Calculated properties

an O vacancy with added H and F near the interface of monoclinic HfO2(001) on amorphous SiO2, 0.7 Å into the monoclinic HfO2 from interface 1
functional: r2SCAN
remark: one site in one model; a metastable level in HSE06; the same calculation in HSE06 missed its lab check
trap level Et(+2/+1) above EV of monoclinic HfO2: 4.30 eV
trap level Et(+1/0) above EV of monoclinic HfO2: 1.28 eV